First-principles data

| formula | symmetry | case | theory | remark | E_vac − E_CBM [eV] | experiment |
|---|---|---|---|---|---|---|
| InS (indium monosulfide) | P-6m2, No. 187 | two-dimensional crystal, 4 layers thick | PBE0@PBE | - | 4.25 | - |
| WMoSe2Te2 | Pm, No. 6 | two-dimensional crystal, 3 layers thick | PBEsol | doubtful | 3.94 | - |
| Sn2S3Te(1 1 0) surface | Imm2, No. 44 | film 16.3 angstroms in thickness | PBE | - | 5.43 | - |
| HfO2 (hafnium oxide) | P4_2/nmc, No. 137 | (1 0 0)-oriented surface, film 5.3 angstroms in thickness | HSE06@PBE | - | 1.60 | HfO2 (phase not stated): electron affinity = 2.7 eV |
| CuPt-ordered InGaSb2(11-20) surface | R3m, No. 160 | film 11.4 angstroms in thickness | HSE06+D3(BJ)-ATM | - | 3.87 | - |
| Ge2Si3(1 1 0) surface | C2/m, No. 12 | 7.7 Å film with H-terminated surfaces | PBEsol | - | 3.41 | - |
| YScInN3(11-20) surface | P3m1, No. 156 | film 6.7 angstroms in thickness | HSE06 | - | 2.51 | - |
| Ge5STe4(0 1 0) surface | Cm, No. 8 | film 4.2 angstroms in thickness | PBE | - | 3.98 | - |
| SnGeTe2(1 1 0) surface | P4/mmm, No. 123 | film 6.1 angstroms in thickness | WC | - | 3.69 | - |
| Bi3SbSe2Te4(0 1 0) surface | Cm, No. 8 | film 4.3 angstroms in thickness | PBEsol | - | 3.63 | - |
| CdCl2 (cadmium chloride) | Pnnm, No. 58 | (0 0 1)-oriented surface, film 7.8 angstroms in thickness | HSE06 | - | 4.54 | - |
| CdHgTe2(11-20) surface | R3m, No. 160 | film 9.4 angstroms in thickness | rSCAN | - | 4.25 | - |
| Si2CO2 | - | two-dimensional crystal | PBE+D3(BJ) | - | 4.69 | - |
| Pb4SnSe4Te(11-20) surface | R3m, No. 160 | film 6.5 angstroms in thickness | PBEsol | - | 4.07 | - |
| PdSeS(1 0 0) surface | Pca2_1, No. 29 | film 8.7 angstroms in thickness | r²SCAN | - | 4.73 | - |
| InAlN2(11-20) surface | P3m1, No. 156 | film 5.0 angstroms in thickness | HSE06@PBE | - | 4.18 | - |